Simulation summary

Calculations on Rh<sub>4</sub>Cr<sub>3</sub> [No. 12] with DFT-r2SCAN yield a density of electronic states g(E) within roughly 0.4 eV on either side of the Fermi level of 1.143 states/eV per atom, a G<sub>Hill</sub> of 115.7 GPa, a VRH-averaged elastic modulus E of 303.2 GPa and a Voigt-Reuss-Hill Poisson ratio ν<sub>VRH</sub> of 0.310.
Calculations on H<sub>i</sub>[0] in CoRbO<sub>6</sub>I [No. 149] (cell size N<sub>atoms</sub> = 27) with SOGGA yield a density of electronic states g(E) within roughly 0.4 eV on either side of the Fermi level of 0.396 states/eV per atom, an electron spin polarization in an energy window around E<sub>F</sub> of -54.38 %, a net spin magnetization integrated over the cell of 2 μB and a largest atomic spin magnetic moment of 0.601 μB.
With DFT (LDA), we obtain for Te substituting for Se in Ti5Se4 [I4/m] (1 in 12) a density of electronic states g(E) within roughly 0.4 eV on either side of the Fermi level of 0.799 states/eV per atom.
With DFT-HSE06, we obtain for a neutral Ta-on-Mo antisite (next to 4 Mo and 4 Ta) in Ta5Mo3 [Pmm2] (32-atom cell) a density of electronic states g(E) within roughly 0.4 eV on either side of the Fermi level of 0.793 states/eV per atom.
Calculations on Ni substituting for Co in B2 CoAl [Pm-3m] (1 in 16) with DFT-HSE06 yield a density of electronic states g(E) within roughly 0.4 eV on either side of the Fermi level of 0.286 states/eV per atom.
With DFT-HSE06, we obtain for Si<sub>In</sub> (next to 8 In and 4 Sn) in Sn<sub>4</sub>In<sub>3</sub> [No. 139] (on 1 of 15 sublattice sites) a density of electronic states g(E) within roughly 0.4 eV on either side of the Fermi level of 0.425 states/eV per atom.
With GAM, we obtain for Pd<sub>Pt</sub> in CuPtScMg [No. 216] (on 1 of 8 sublattice sites) a density of electronic states g(E) within roughly 0.4 eV on either side of the Fermi level of 0.626 states/eV per atom.
With PBEsol+SOC, we obtain for NiPd<sub>4</sub>Co<sub>5</sub> [No. 156] a density of electronic states g(E) within roughly 0.4 eV on either side of the Fermi level of 1.111 states/eV per atom, a largest atomic spin magnetic moment of 1.966 μB and a max. abs. orbital moment on a single atom of 0.105 μB.